First-principles data

r²SCAN+rVV10 run on unsupported 5-cation-layer ZrO2 (-111) slab cleaved from the monoclinic P21/c phase, with 6 adsorbed H2O per face in a 44 Å² surface unit cell (remark: not checked against measurements) finished: relative change in interlayer spacing from the bulk value for cation layers 1 and 2 (layer 1 at the surface, mean of the two faces) = 0.0 %
r²SCAN+rVV10 run on a free-standing (001) film of 6 cation layers cut from monoclinic (P21/c) Hf0.5Zr0.5O2, Hf and Zr in alternate planes, with 1 × (3 O replaced by 2 N) on each face per 27 Å² cell (remark: not checked against measurements) finished: expansion (+) or contraction (−) of the 1–2 cation layer spacing relative to bulk (numbering starts at the face with the higher vacuum level) = -7.0 %, expansion (+) or contraction (−) of the 2–3 cation layer spacing relative to bulk (numbering starts at the face with the higher vacuum level) = 0.2 %, expansion (+) or contraction (−) of the 4–5 cation layer spacing relative to bulk (numbering starts at the face with the higher vacuum level) = 0.4 %
r²SCAN+rVV10 run on free-standing TiO2(110) (α-PbO2-type parent phase, Pbcn, No. 60, thickness of 4 cation layers), H2O adsorbed on both surfaces at 2 per 35 Å² each, indexed to lattice parameters 4.5, 5.5 and 4.9 Å (remark: not checked against measurements) finished: relative change in interlayer spacing from the bulk value for cation layers 1 and 2 (layer 1 at the surface, mean of the two faces) = 0.1 %, relative change in interlayer spacing from the bulk value for cation layers 2 and 3 (layer 1 at the surface, mean of the two faces) = 0.1 %
r²SCAN+rVV10 run on (110)-cut slab of B1-ZnO (Fm-3m) with 10 cationic layers and vacuum on both sides, 2×2 in-plane cell, uptake of 5 H2O per face per 51 Å² (remark: not checked against measurements) finished: relative change in interlayer spacing from the bulk value for cation layers 1 and 2 (layer 1 at the surface, mean of the two faces) = 10.3 %, relative change in interlayer spacing from the bulk value for cation layers 2 and 3 (layer 1 at the surface, mean of the two faces) = -3.9 %, relative change in interlayer spacing from the bulk value for cation layers 3 and 4 (layer 1 at the surface, mean of the two faces) = 1.9 %, relative change in interlayer spacing from the bulk value for cation layers 4 and 5 (layer 1 at the surface, mean of the two faces) = -1.0 %, relative change in interlayer spacing from the bulk value for cation layers 5 and 6 (layer 1 at the surface, mean of the two faces) = 0.8 %
r²SCAN+rVV10 run on a free-standing (210) film of 8 cation layers cut from antipolar orthorhombic (Pbca) HfO2, indexed on a 10.0 × 5.2 × 5.0 Å cell, with 3 H2O taken up on each face per 73 Å² cell (remark: not checked against measurements) finished: relative change in interlayer spacing from the bulk value for cation layers 1 and 2 (layer 1 at the surface, mean of the two faces) = -2.9 %, relative change in interlayer spacing from the bulk value for cation layers 2 and 3 (layer 1 at the surface, mean of the two faces) = 1.2 %, relative change in interlayer spacing from the bulk value for cation layers 3 and 4 (layer 1 at the surface, mean of the two faces) = -0.7 %, relative change in interlayer spacing from the bulk value for cation layers 4 and 5 (layer 1 at the surface, mean of the two faces) = 0.5 %